{"formula": "CaCu5-type SrCu5", "sg": "P6/mmm", "xc": "DFT (r2SCAN)", "density of electronic states g(E) within roughly 0.2 eV on either side of the Fermi level [states/eV per atom]": 0.461}